formula	symmetry	theory	remark	enthalpy of formation [eV atom⁻¹]	measured
KHBrI	Pm	DFT (LDA)	-	-1.1	-
tetragonal Ti$_3$Pd	I4/mmm	DFT-r2SCAN	-	-0.2	-
rhombohedral HfTiNi$_3$W	R3m	RPA@r2SCAN	-	-0.2	-
tetragonal MgNiGa	I4mm	optB88-vdW	doubtful: it includes the strain energy of another functional's geometry	-0.2	-
orthorhombic TaZrCN	Pmm2	PET-OMat-S (machine-learned potential)	-	-1.1	-
tetragonal LiSrSb	P4/nmm	DFT-PBEsol	-	-1.0	-
tetragonal Rh$_2$FeAl	P4/mmm	DFT-r2SCAN	-	-0.7	-
KGaC2O6	R-3	SevenNet-0 (machine-learned potential)	-	-1.7	-
rhombohedral BiSb$_3$STe$_5$	R3m	DFT (LDA)	-	-0.2	-
rhombohedral Al4C3	R-3m	r2SCAN-L	-	-0.3	formation enthalpy -0.309 eV/atom (298 K)
triclinic CdAl$_2$SeTe$_3$	P1	rev-vdW-DF2	doubtful: it includes the strain energy of another functional's geometry	-0.5	-
orthorhombic NbWSiP	Imm2	TM	-	-0.6	-